Simulation summary

When a neutral vacant S site in a sheet of platinum disulfide (PtS2) (36-atom simulation cell, biaxially strained in-plane by +2%) is calculated with PBEsol (remark: doubtful), the ionisation energy is 5.8 eV.
In experiments on CdSe (wurtzite, P63mc), the ionisation energy is 6.62 eV (photothreshold). When the (11-20) face of wurtzite cadmium selenide (P63mc, no. 186) (thickness t = 6.4 Å) is calculated with PBEsol, the ionisation energy is 5.8 eV.
We ran PBEsol on the (010) face of potassium lithium gold sulfide (KLiAu2S2) (Amm2, no. 38) (thickness t = 11.7 Å) (remark: doubtful: the cells may differ in a second way, such as a distortion that only some of them made, so their differences needn't come from the stated change) and found that its ionisation energy is 4.5 eV.
When the (10-10) face of alpha-sodium disulfide (thickness t = 17.6 Å) is calculated with PBEsol, the ionisation energy is 3.7 eV.
In experiments on the (110) surface of GaP (F-43m), the ionisation energy is 5.98 eV (single crystal, (110) face, 1x1 surface). We ran r²SCAN on the (110) face of zinc-blende gallium phosphide (F-43m, no. 216) (thickness t = 11.5 Å) and found that its ionisation energy is 5.6 eV.
We ran r²SCAN on an isolated sheet of MoSeTe (P63mc, no. 186) (2L) (remark: doubtful) and found that its ionisation energy is 5.7 eV.
We ran HSE06@PBE on the (0001) face of quartz-type germania (thickness t = 9.5 Å) and found that its ionisation energy is 9.6 eV.
When a thin film exposing the (010) face of Ga2AlNP2 (about 7 Å thick, orientation given in the ordered crystal's axes, with arsenic in place of the outermost phosphorus) is calculated with PBE, the ionisation energy is 5.4 eV.
When the (110) face of ordered Sc0.5Al0.5N (P4/mmm, no. 123) (thickness t = 4.3 Å) is calculated with HSE06, the ionisation energy is 4.2 eV.
When the (110) face of chalcopyrite copper gallium diselenide (I-42d, no. 122) (thickness t = 4.0 Å) is calculated with rev-vdW-DF2, the ionisation energy is 5.6 eV.
When the (11-20) face of InGaNAs (R3m, no. 160) (thickness t = 5.6 Å) is calculated with PBE, the ionisation energy is 4.7 eV.
When the (11-20) face of caesium oxide (Cs2O) (R-3m, no. 166) (thickness t = 4.3 Å) is calculated with PBE, the ionisation energy is 2.1 eV.
When the (100) face of zirconium dioxide (ZrO2) (Pca21, no. 29) (thickness t = 5.3 Å) is calculated with LDA, the ionisation energy is 7.6 eV.
When an isolated sheet of silver nitrite (AgNO2) (Imm2, no. 44) (number of layers: 1) is calculated with HSE06@PBE, the ionisation energy is 7.3 eV.
When an isolated sheet of gallium telluride (GaTe) is calculated with HSE06@PBE, the ionisation energy is 5.7 eV.
When an isolated sheet of hafnium titanium sulfide (Hf2TiS6) (C2/m, no. 12) (2L) is calculated with r2SCAN+D3(BJ), the ionisation energy is 6.5 eV.